Simulation summary

Task: estimate the a search for hops corrected in HSE06 (with a learned potential, which alone relaxed some or all structures) result for cubic hafnium vanadate (space group Pa-3, no. 205).
Answer: E<sub>m</sub> (Cu_i, lowest-barrier path, HSE06) 0.25 eV

Task: estimate the RPBE result for a (110) slab of tetragonal NdPt<sub>2</sub>Zn<sub>9</sub> (space group I4<sub>1</sub>/amd, no. 141).
Answer: adsorption energy of OH calculated with the RPBE functional -0.99 eV, adsorption energy of atomic chlorine at the GGA-RPBE level -1.74 eV and RPBE-calculated ΔE<sub>ads</sub>(Cl) − ΔE<sub>ads</sub>(OH) -0.758 eV

Task: estimate the r2SCAN result for a (110) slab of orthorhombic Pt<sub>2</sub>MnSi (space group Cmcm, no. 63).
Answer: electron work function 4.01 eV

Q: What does r2SCAN give for a (02-21) slab of trigonal Sc<sub>6</sub>Zr<sub>2</sub>N (space group P-3m1, no. 164)?
A: The electron work function is 3.48 eV.

Q: What does r²SCAN+D4 give for a (100) slab of cubic Te (tellurium) (space group Pm-3m, no. 221)?
A: The surface energy σ is 0.29 J/m2.

Task: estimate the r²SCAN+rVV10 result for monoclinic KTlS (space group P2<sub>1</sub>/m, no. 11).
Answer: modulus of elasticity in shear 10 GPa and Young's modulus 27 GPa

Task: estimate the r2SCAN result for a (010) slab of orthorhombic BaMg<sub>2</sub>F<sub>6</sub> (space group Pnma, no. 62).
Answer: surface energy σ 0.64 J/m2

Q: What does r²SCAN+rVV10 give for rhombohedral Hf<sub>4</sub>C<sub>3</sub>N (space group R-3m, no. 166)?
A: The net magnetic moment μ is 0.00 μ_B/atom.

Task: estimate the r²SCAN+rVV10 result for tetragonal ordered Cd<sub>0.5</sub>Zn<sub>0.5</sub>Se (space group P-4m2, no. 115).
Answer: net magnetic moment μ 0.00 μ_B/atom

Q: What does r2SCAN give for a (170) slab of orthorhombic DyCoCd (space group Cmcm, no. 63)?
A: The surface energy σ is 1.18 J/m2.

Q: What does r2SCAN give for interstitial S in ZrNbC2 (space group R-3m) (remark: with one C atom pushed out of its site, with the framework broken)?
A: The binding energy of a single interstitial S atom is -3.76 eV.

Q: What does r²SCAN+rVV10 give for rhombohedral Ca<sub>3</sub>SnSe<sub>4</sub> (space group R-3m, no. 166)?
A: The donor level depth E<sub>C</sub> − E<sub>D</sub> (hydrogenic model) is 11.2 meV, the donor Bohr radius is 27.4 Å and the ε<sub>static</sub> (point-charge screening) is 23.5.